Simulation summary

Q: What does LAK on r²SCAN geometries give for a Zn atom (bonded to 5 O at 1.93 to 2.31 Å) in indium zinc oxide (amorphous, 1 In per 2 Zn) (pristine, quenched model 4) (remark: such values missed their lab check; a learned potential made the glass)?
A: The ⁶⁷Zn NMR quadrupolar coupling parameter C_Q is -17.2 MHz.

Q: What does rev-vdW-DF2 on r²SCAN+rVV10 geometries give for one H2O molecule in amorphous Na2Si2O5 (at one cell's lowest site, centred 1.88 Å from the nearest atom of the undisturbed glass, closest contact H to O 1.55 Å) (remark: not checked against measurements; a learned potential made the glass; bonds of the glass change; for the intact gas, which may also react with the glass)?
A: The insertion energy (from the gas phase, negative when bound) is -1.03 eV.

Q: What does RPBE give for a single Sn adatom at an A step (with a square microfacet) of Rh(111) (remark: the same calculation in r2SCAN+rVV10 missed its lab check on metal adatoms)?
A: The adsorption energy at the base of the step, with respect to an isolated atom (negative means binding) is -4.933 eV.

Q: What does r²SCAN on r²SCAN+rVV10 geometries give for the reaction Si-CH3 + CH3OH → Si-OCH3 + CH4 of one molecule with one Si-CH3 bond in Si30C10O55H30 model of organosilicate glass (SiCOH) with a methyl-to-silicon ratio of 1:3 (average of 3 typical bonds) (remark: the same calculation in r2SCAN+rVV10 missed its lab check on reaction energies; the glass is a bond-switching model)?
A: The overall reaction energy from the separated molecule and glass to the reacted glass and gaseous by-product (negative if exothermic) is -1.20 eV.

Q: What does DFT-r2SCAN give for an O atom (of a hydroxyl; neighbours Zn at 2.02 Å (which has 5 O), In at 2.17 Å (6 O), Zn at 2.18 Å (5 O); H at 0.981 Å; 0.98 Å from the defect) at interstitial H (charge +1; as a hydroxyl; nearest metals Zn at 2.4 Å, Ga at 2.4 Å, In at 2.4 Å, Zn at 2.6 Å and In at 2.7 Å) in amorphous mixed oxide of indium, gallium and zinc in the atomic proportions 2:1:3 (remark: such values missed their lab check; a learned potential made the glass; includes a lasting rearrangement of the glass)?
A: The oxygen-17 quadrupolar coupling C_Q is -4.74 MHz and the quadrupolar asymmetry is 0.73.

Q: What does ωB97M-V/SMD//B3LYP-D4 give for the aqueous cleavage of the Si-O bond of Si-OH at a corner of the cage Si4O6, whose other corners bear H (a cluster model of SiO2) by acid hydrolysis with H3O⁺ (3 added explicit waters, c(etchant) = 1 mol/L, along the associative path) (remark: this method missed its lab check; probably too high, as the hydronium must stay beside the bond)?
A: The relative Gibbs energy of intermediate 3 (adduct, 25 °C, separated reactants = 0) is 63.0 kJ/mol, the ΔG(TS4) vs. separated reactants (Si–O cleavage, 25 °C) is 67.5 kJ/mol and the free energy of the product complex with respect to the isolated reactants at 25 °C is 35.4 kJ/mol.

Task: estimate the harmonic transition-state theory on rev-vdW-DF2 result for SiH2I2* → SiH2I* + I* on the Mo/Si-terminated (110) surface of tetragonal MoSi2 (remark: this method missed its lab check on barriers; it probably has a faster way to split; further bonds break past the saddle).
Answer: log10(kf/s⁻¹) at 200 °C 10.6, log10(kf/s⁻¹) at 300 °C 11.0, log10(kf/s⁻¹) at 400 °C 11.2, log10 of the reverse rate coefficient in s⁻¹ per surface site at 300 °C, for unit coverages of the reacting species 10.8 and log10 of the reaction probability per incident gas molecule at 300 °C 0.0

Task: estimate the DLPNO-CCSD(T)/CBS//B3LYP-D4 plus ωB97M-V/SMD solvation result for Si–N bond cleavage in SiF3-N(CH3)2 (a cluster model of SiCN) by HF in aqueous solution (3 added explicit waters, c(etchant) = 1 mol/L, along the associative path) (remark: this method missed its lab check).
Answer: free energy of the pre-reaction complex with respect to the isolated reactants at 25 °C 33.1 kJ/mol, ΔG_TS1 referenced to the separate reactants (Si–F bond making and H transfer, T = 25 °C) 55.0 kJ/mol, G(first intermediate, adduct) − G(separated reactants) at 25 °C 24.5 kJ/mol, ΔG of the second intermediate vs. separated reactants (adduct, 25 °C) -68.5 kJ/mol, ΔG(TS3, Si–O formation) vs. separated reactants at 25 °C -53.7 kJ/mol and relative Gibbs energy of intermediate 3 (adduct, 25 °C, separated reactants = 0) -81.0 kJ/mol

Q: What does HSE06 ΔSCF on r²SCAN+rVV10 geometries give for a C atom (in C3H8O2Ti; bonded to 3 H and C; one of 2 alike) of the adsorbed product of the step (O)2Ti(OiPr)2* + H2O → (O)2Ti(OH)(OiPr)* + iPrOH (earlier: Ti(OiPr)4 binds at O-H and loses OiPr as iPrOH, then the grafted group loses OiPr as iPrOH to another O-H) on surface-hydroxylated anatase TiO2(001) (4.7 OH_t/nm²) (θ = 0.78 nm⁻²) (remark: not checked against measurements; the real surface's full reconstruction is left out; the product may have lower forms)?
A: The core-level C 1s binding-energy shift (relative to C bonded to 3 H and C in gaseous Ti(OiPr)4) is -0.33 eV.

Q: What does r²SCAN+rVV10 give for CO adsorbate on hydroxylated α-phase Al2O3(0001) with surface densities of 5.1 nm⁻² terminal OH and 5.1 nm⁻² bridging OH (adsorbed as the whole molecule, 0.73 per square nanometre) (remark: not checked against measurements)?
A: The electronic adsorption energy ΔE_ads, exothermic negative is -0.31 eV.

Q: What does r²SCAN with half a core hole give for an O atom (neighbours Zn at 2.02 Å (which has 3 O), Zn at 2.05 Å (4 O), Zn at 2.08 Å (4 O), Zn at 2.11 Å (4 O), Zn at 2.17 Å (4 O); 2.75 Å from the defect) at an O vacancy (charge 0; the missing O was bonded to 4 Zn; nearest metals Zn at 1.7 Å, Zn at 1.8 Å, Zn at 1.9 Å, Zn at 2.1 Å and Zn at 3.2 Å) in indium zinc oxide (amorphous, 1 In per 5 Zn) (broadening width 1 eV, energies corrected to reproduce the experimental peak in ZnO) (remark: not checked against measurements; a learned potential made the glass; it may ionize in a larger cell)?
A: The X-ray absorption cross-section σ at O K-edge peak 1 of 3 is 1.32 Mb, the oxygen K-edge photoabsorption cross section at peak 2 of 3 is 1.33 Mb and the maximum cross-section of the 3rd of 3 peaks in the O K-edge absorption spectrum is 0.47 Mb.

Q: What does DFT (LDA) give for antipolar orthorhombic (Pbca) ZrO2 with Ga on 6.25% of the cation sites and compensating vacancies on 1.56% of the O sites (clamped to the polar phase's (111) plane at -2% biaxial strain, in its own lowest orientation, one quasi-random Zr30Ga2O63 cell) (remark: not checked against measurements)?
A: The shortest pseudocubic lattice parameter is 4.938 Å, the intermediate axis length of the pseudocubic unit cell is 5.003 Å and the longest pseudocubic lattice constant is 5.155 Å.

Q: What does DFT-HSE06 give for the vacancy–Lu complex (Vac(O)–Lu(Hf)) in baddeleyite-type HfO2 (O sublattice position coordinated by 3 Hf atoms, mean separation 2.08 Å, total spin magnetization 0 μB (charge state +1), 1 μB (charge state 0), metastable state of the 0 defect) (remark: such barriers missed their lab check, and real ones can be far lower)?
A: The non-radiative electron-capture barrier by Marcus theory, starting from charge state +1 is 0.04 eV.

Task: estimate the RPBE//rev-vdW-DF2 result for CH3O on CH2CHCH2/Ru(0001) at a precoverage of 2.9 CH2CHCH2/nm² (A = 1.02 nm²) (remark: the same calculation in rev-vdW-DF2 missed its lab check on clean surfaces).
Answer: reaction energy to form it from the gases CH4, H2O and H2 1.52 eV and weakening of adsorption relative to the clean surface (positive if weaker) 0.34 eV

Q: What does rev-vdW-DF2 give for an ordered monolayer of the carboxylic acid C19H38O2 (R-COOH → RCOO* + ½ H2, R = octadecyl) on bare Nb(110) substrate (packing density 4.34 molecules/nm², 1 per supercell) (remark: not checked against measurements)?
A: The substrate work function before coating is 4.68 eV.

Q: What does DD-PBE0 on HSE06 geometries give for Al on Zr's site next to Y on Zr's site in monoclinic ZrO2 in P21/c (charge -1, spin 1/2, about C1 symmetry, nucleus: Zr with 7 O at 2.03 to 2.35 Å, 2.17 Å from the atom with the most spin) (remark: this charge is never the stable one; the isotropic part is numerically unsure by about 3 MHz; the isotropic part lacks core polarization)?
A: The ⁹¹Zr isotropic hyperfine coupling constant is 12.1 MHz.